Computed values

compound & case & theory & remark & activation energy from the local Arrhenius slope for gaseous product desorption at 250 °C [eV] & base-10 logarithm of the product desorption rate constant in s⁻¹ at 250 °C \\
\hline
amorphous SiO2 with 4.1 OH per nm², carrying the product of O-H* + Ru(EtCp)(dmpd) → O-Ru(EtCp)* + Hdmpd & reaction Ru(EtCp)* + H2 → RuH* + EtCpH, 1.45 nm² cell, gas at 10 Pa & transition-state theory on ωB97M-V//r2SCAN+rVV10 & not checked against measurements; a structure isn't fully relaxed; one patch of a glass that a learned potential made; the precursor's own reaction is doubtful; the reference surface isn't in its lowest form; the reference surface relaxed to a lower form; the slab has a lower form; with estimated vibrations & 3.22 & -11.7 \\